First-principles data

## Hf₃SSe₃Te₂ (P3m1)
rev-vdW-DF2 results
volume: 26.4 Å³/atom

## MoP2 (Cmc21), -0.5% uniaxial strain along [100]
HSE06 results
volume: 14.4 Å³/atom

## CdSiBi₂ (I4̄2d), +1% axial strain in the [100] direction
r2SCAN results
volume: 33.7 Å³/atom

## WRuCu₂ (Amm2)
r2SCAN+SOC results
volume: 13.2 Å³/atom

## Y₂CBr₂ (R3̄m)
BEEF-vdW results
volume: 25.0 Å³/atom

## NaCuC2 (P4/mmm), +0.5% uniaxial strain along [100]
r2SCAN results
volume: 17.1 Å³/atom

## ordered SnSe₁.₅Te₀.₅ (P3m1)
r2SCAN+rVV10 results
volume: 27.9 Å³/atom

## ordered LaAl₀.₅Ga₀.₅ (C2)
PET-MAD-S 1.6 (machine-learned potential) results
volume: 28.2 Å³/atom